DFT results

gas-phase dissociative electron attachment e⁻ + BMe2Et → BMe2⁻ + C2H5 | r2SCAN-D4//ωB97X-D3(BJ) (remark: not checked against measurements) | 0 K thermochemical limit for the reaction 4.03 eV
gas-phase dissociative ionization e⁻ + Ta(NtBu)Cl → TaCl⁺ + NtBu + 2 e⁻ | PBE0-D3(BJ)//ωB97X-D3(BJ) (remark: not checked against measurements) | 0 K thermochemical limit for the reaction 13.24 eV
gas-phase electron-impact dissociative ionization SnCl3(OSiH3) + e⁻ → Cl⁺ + SnCl2(OSiH3) + 2e⁻ | ωB97M-V//ωB97X-D3(BJ) (remark: not checked against measurements) | 0 K thermochemical limit for the reaction 16.59 eV
the gas-phase dissociative electron attachment e⁻ + RuMe2 → RuMe⁻ + CH3 | r2SCAN-D4//ωB97X-D3(BJ) (remark: not checked against measurements) | 0 K thermochemical limit for the reaction 1.53 eV
gas-phase dissociative electron attachment e⁻ + ScMe2 → ScMe + CH3⁻ | PBE0-D3(BJ)//ωB97X-D3(BJ) (remark: not checked against measurements) | 0 K thermochemical limit for the reaction 2.72 eV
the gas-phase dissociative electron attachment e⁻ + Ta(NtBu) → Ta⁻ + NtBu | ωB97M-V//ωB97X-D3(BJ) (remark: not checked against measurements; an atom's spin-orbit lowering may be too small) | 0 K thermochemical limit for the reaction 5.73 eV
the gas-phase dissociative electron attachment e⁻ + Ga(SiH3) → Ga⁻ + SiH3 | PBE0-D3(BJ)//ωB97X-D3(BJ) (remark: not checked against measurements; an atom's spin-orbit lowering may be too small) | 0 K thermochemical limit for the reaction 1.91 eV
dissociative electron attachment to gas-phase MnOBr2 yielding Br⁻ and MnOBr | CCSD(T)//ωB97X-D3(BJ) (remark: not checked against measurements; some of this molecule's thresholds have a large triples correction; spin-contaminated) | 0 K thermochemical limit for the reaction -0.91 eV
gas-phase dissociative electron attachment e⁻ + AlMe2(dmae) → AlMe2 + dmae⁻, dmae: 2-dimethylaminoethoxo | B2GP-PLYP-D3(BJ)//ωB97X-D3(BJ) (remark: not checked against measurements) | 0 K thermochemical limit for the reaction 4.16 eV
the gas-phase dissociative electron attachment e⁻ + C2H5F → CH2F⁻ + CH3, parent molecule: fluoroethane | ωB97M-V//ωB97X-D3(BJ) (remark: not checked against measurements) | 0 K thermochemical limit for the reaction 3.72 eV
gas-phase dissociative electron attachment e⁻ + TaCl4(NEtMe) → TaCl4 + NEtMe⁻ | ωB97M-V//ωB97X-D3(BJ) (remark: not checked against measurements) | 0 K thermochemical limit for the reaction 2.60 eV
gas-phase dissociative electron attachment e⁻ + SiMe3 → SiMe2 + CH3⁻ | B2GP-PLYP-D3(BJ)//ωB97X-D3(BJ) (remark: not checked against measurements) | 0 K thermochemical limit for the reaction 2.73 eV
dissociative electron attachment to gas-phase BF(OH)2 forming OH⁻ and BF(OH) | CCSD(T)//ωB97X-D3(BJ) (remark: not checked against measurements) | 0 K thermochemical limit for the reaction 4.57 eV
MoCl5⁻ formation from gaseous MoCl5(NH2) by electron-induced dipolar dissociation with loss of NH2⁺ | PBE0-D3(BJ)//ωB97X-D3(BJ) (remark: not checked against measurements) | 0 K thermochemical limit for the reaction 8.38 eV
gas-phase dissociative ionization e⁻ + Ge(OH)(dmamp) → Ge(OH) + dmamp⁺ (rearranged) + 2 e⁻, dmamp: 1-dimethylamino-2-methyl-2-propoxo | PBE0-D3(BJ)//ωB97X-D3(BJ) (remark: not checked against measurements) | 0 K thermochemical limit for the reaction 9.12 eV
gas-phase reaction e + Fe(PF3) → PF3⁺ + Fe + 2e | PBE0-D3(BJ)//ωB97X-D3(BJ) (remark: not checked against measurements; a ground state's spin is unsure) | 0 K thermochemical limit for the reaction 11.46 eV
e + CrOF3 → O + CrF3+ + 2e (dissociative ionization, gas phase) | PBE0-D3(BJ)//ωB97X-D3(BJ) (remark: not checked against measurements) | 0 K thermochemical limit for the reaction 14.89 eV
gas-phase MoCl5⁺ production via e⁻ + MoCl5(SH) → MoCl5⁺ + SH + 2e⁻ | PBE0-D3(BJ)//ωB97X-D3(BJ) (remark: not checked against measurements) | 0 K thermochemical limit for the reaction 9.92 eV
gas-phase ion-pair dissociation e⁻ + AlCl3 → AlCl2⁺ + Cl⁻ + e⁻ | r2SCAN-D4//ωB97X-D3(BJ) (remark: not checked against measurements) | 0 K thermochemical limit for the reaction 9.25 eV
CI3⁻ formation by electron attachment to gas-phase CClI3 with loss of a neutral chlorine atom | PBE0-D3(BJ)//ωB97X-D3(BJ) (remark: not checked against measurements) | 0 K thermochemical limit for the reaction 0.39 eV
gas-phase ion-pair formation e⁻ + iPr-amd → CH3CNCH(CH3)2⁺ + NiPr⁻ + e⁻, parent molecule: the neutral radical of the N,N'-diisopropylacetamidinato ligand | ωB97M-V//ωB97X-D3(BJ) (remark: not checked against measurements) | 0 K thermochemical limit for the reaction 8.60 eV
gas-phase EI fragmentation of Mn(allyl) giving Mn⁺ + allyl• + 2e⁻ | CCSD(T)//ωB97X-D3(BJ) (remark: not checked against measurements) | 0 K thermochemical limit for the reaction 8.51 eV
gas-phase dissociative ionization e⁻ + TiMeF2 → TiF2⁺ + CH3 + 2 e⁻ | CCSD(T)//ωB97X-D3(BJ) (remark: not checked against measurements) | 0 K thermochemical limit for the reaction 10.75 eV
the gas-phase dissociative ionization e⁻ + BCl2(NMe3) → BCl(NMe3)⁺ + Cl + 2 e⁻ | B2GP-PLYP-D3(BJ)//ωB97X-D3(BJ) (remark: not checked against measurements) | 0 K thermochemical limit for the reaction 10.25 eV